We ran optB88-vdW on Rb2InBiI6 in R-3 (remark: doubtful: it includes the strain energy of another functional's geometry) and found that its formation energy is -1.21 eV per atom.
We ran DFT (LDA) on As1 Ba5 P7 in Cm, no. 8 (remark: doubtful: it includes the strain energy of another functional's geometry) and found that its formation energy is -0.89 eV per atom.
We ran DFT-r2SCAN on lithium stannate in C2/c, no. 15 and found that its formation energy is -1.99 eV per atom.
We ran r²SCAN+rVV10 on CdTiSO6 in P312 and found that its formation energy is -1.84 eV per atom.
We ran PBEsol+D3(BJ) on Ag2 Ge1 Te4 Zn1 in I-42m, no. 121 (remark: doubtful: it includes the strain energy of another functional's geometry) and found that its formation energy is 0.01 eV per atom.
We ran DFT-HSE06 on Cu3 Nb1 Ti4 in P4/mmm, no. 123 (remark: doubtful) and found that its formation energy is -0.01 eV per atom.
We ran r²SCAN+D3(BJ) on AlIn3Se8 in Cm and found that its formation energy is -0.56 eV per atom.
When Bi1 Na2 O4 Y1 in P2/m, no. 10 is calculated with optB86b-vdW, the formation energy is -2.27 eV per atom.
When Al1 Mg1 Sc1 Y1 in F-43m, no. 216 is calculated with MS1, the formation energy is -0.30 eV per atom.
When Ca2 Cu1 La1 in P4mm, no. 99 is calculated with DFT-HSE06, the formation energy is -0.02 eV per atom.
We ran MS1 on Cu4 Nb1 Pd1 in F-43m, no. 216 and found that its formation energy is -0.13 eV per atom.
We ran DFT-HSE06 on Nb2Si3C5 in R3m and found that its formation energy is -0.05 eV per atom.
We ran DFT-r2SCAN on Al1 Cu1 O6 Si2 in R32, no. 155 and found that its formation energy is -2.26 eV per atom.
We ran PET-MAD-S 1.6 (machine-learned potential) on S1 Se3 Sn8 Te4 in R-3m, no. 166 and found that its formation energy is -0.34 eV per atom.
When Cd2 Pb4 Se3 Te3 in Cm, no. 8 is calculated with DFT-r2SCAN, the formation energy is -0.54 eV per atom.
We ran DFT-HSE06 on In1 Pt1 Rh1 Ti1 in I-4m2, no. 119 (remark: doubtful: it includes the strain energy of another functional's geometry) and found that its formation energy is -0.91 eV per atom.
When Mg1 Pt2 Sr1 Ti1 in I-4m2, no. 119 is calculated with vdW-DF2, the formation energy is -0.97 eV per atom.
When Au1 Mo1 Nb2 in P4/mmm, no. 123 is calculated with DFT-HSE06, the formation energy is -0.09 eV per atom.
We ran DFT-r2SCAN on Al4 As4 Bi1 Ga1 in I-4m2, no. 119 and found that its formation energy is -0.43 eV per atom.
We ran PET-MAD-S 1.6 (machine-learned potential) on In2 Ta1 Ti3 in P-3m1, no. 164 and found that its formation energy is -0.17 eV per atom.
When Hf2 S4 Se2 Sn1 in Cm, no. 8 is calculated with DFT (LDA), the formation energy is -1.27 eV per atom.
When C1 Ge1 Si6 in P-42m, no. 111 is calculated with DFT-r2SCAN, the formation energy is 0.18 eV per atom.
When C2 Fe1 N2 S2 in P-1, no. 2 is calculated with DFT (LDA) (remark: doubtful: it includes the strain energy of another functional's geometry), the formation energy is 0.16 eV per atom.
We ran r²SCAN+D3(BJ)-ATM on Na2HfF6 in P-62m and found that its formation energy is -3.66 eV per atom.
We ran PET-OMAD-S (machine-learned potential) on ZrSi5C6 in R3 and found that its formation energy is -0.14 eV per atom.
When B7 N6 P1 in R3m, no. 160 is calculated with DFT-r2SCAN, the formation energy is -0.92 eV per atom.
We ran vdW-DF on Fe1 O6 Pb1 Sr1 Ta1 in F-43m, no. 216 (remark: not the ground state; doubtful: it includes the strain energy of another functional's geometry) and found that its formation energy is -2.44 eV per atom.
We ran vdW-DF3-opt2 on Cs1 Na1 Sb2 Sn2 in P-3m1, no. 164 and found that its formation energy is -0.27 eV per atom.
We ran PET-OMat-S (machine-learned potential) on N4 Ta3 V3 in P4mm, no. 99 and found that its formation energy is -0.94 eV per atom.
When Ga2 La1 Sc1 in Fm-3m, no. 225 is calculated with DFT-PBEsol, the formation energy is -0.56 eV per atom.
We ran PBEsol+D3(BJ) on Ba1 N2 Sn1 in I-42d, no. 122 (remark: doubtful: it includes the strain energy of another functional's geometry) and found that its formation energy is -0.55 eV per atom.
When ordered GaTe0.5Se0.5 in P-6m2, no. 187 is calculated with r²SCAN+D4, the formation energy is -0.52 eV per atom.